Calculated properties

| compound | symmetry | case | functional | remark | result |
|---|---|---|---|---|---|
| monoclinic HfO2 | P21/c | Mg on Hf's site next to interstitial H, net spin 1 μB at charge -2 and 0 μB at charge -3, in a metastable form at charge -2 | HSE06 + one-dimensional multiphonon theory | one charge is never the lowest (negative U); the pair isn't bound at some charges; one vibration describes it poorly; such values missed their lab check badly, and real capture can be far faster | direct multiphonon capture cross-section at 300 K (electron capture at charge -2) 4.9e-22 cm²; direct multiphonon capture cross-section at 450 K (electron capture at charge -2) 4.3e-20 cm²; direct multiphonon capture coefficient at 300 K (electron capture at charge -2) 4.6e-15 cm³/s; activation energy of the capture cross-section near 300 K (electron capture at charge -2) 0.32 eV |
| ZnGaInO4 | P2/m | Zn-on-Ga antisite neighboring a Ga vacancy defect, ordered cation arrangement, net magnetization 0 μB (q = -2), 1 μB (q = -3), local-minimum rather than ground-state structure for q = -2 | HISS + one-dimensional multiphonon theory with HSE06 coupling | one charge is never the lowest (negative U); may be a broken-symmetry spin state; a lower electronic state was found; the pair isn't bound at some charges; the carrier changes its orbital on the way; from an extrapolated curve; near or past the s-wave limit, so it only shows fast capture; such values missed their lab check badly, and real capture can be far faster | direct multiphonon capture cross-section at 300 K (hole capture at charge -3) 5.1e-14 cm² |